crystal	system	functional	remark	stacking energy relative to AbBcBbA BcCaCcB [meV per unit cell]
bilayer of WSiGeN4 (N-Si-N-W-N-Ge-N from the bottom) on MoSi2N4 midway between AbBcBbA BcCaCcB and AbBcBbA CaAbAaC stacking	anion positions in capital letters, lowest plane first, strained to remove the lattice mismatch	HSE06-D3(BJ) on r2SCAN+rVV10 geometries	not checked against measurements; sensitive to the layer spacing, which this method didn't relax	18.52